First-principles data

HfZrO4 (Pc), N on O's site next to Sr on Hf's site, polar orthorhombic phase, Hf and Zr in alternate (001) planes, charge +1, on the O site with 2 Hf at 2.04 to 2.13 Å and 1 Zr at 2.17 Å, atom: Sr with 7 O at 2.27 to 2.81 Å and 1 N at 2.41 Å, part of the defect
functional: r2SCAN ΔSCF
remark: such values missed their lab check, which had only other elements
Sr 3d BE shift referenced to the strontium-on-hafnium defect with charge -2: 1.21 eV
Sr 3d BE shift due to initial-state effects, relative to the Sr-on-Hf defect at q = -2: 1.23 eV
core-hole screening contribution to the Sr 3d binding-energy shift with respect to substitutional Sr_Hf with charge -2: -0.02 eV

tetragonal O3SrTi (I4/mcm), Nb at the Ti position (Nb_Ti), charge +1, atom: Sr with 12 O at 2.65 to 2.88 Å, 3.4 Å from the defect
functional: HSE06 ΔSCF on r2SCAN geometries
remark: such values missed their lab check, which had only other elements
Sr 3d XPS chemical shift relative to the defect-free host: 0.06 eV

monoclinic O2Zr (P21/c), pair made of Si at the Zr position and Sr at the Zr position (Si_Zr–Sr_Zr), charge -2, atom: Sr with 7 O at 2.26 to 2.53 Å, part of the defect
functional: PBEsol ΔSCF on r2SCAN geometries
remark: such values missed their lab check, which had only other elements
Sr 3d BE shift referenced to the strontium-on-zirconium defect with charge -2: 0.42 eV